Calculated properties

- monoclinic Ti3Mo5 (space group C2/m), (010) slab, thickness t = 11.2 Å: HSE06 density of states within about 0.2 eV of the Fermi level 0.747 states/eV per atom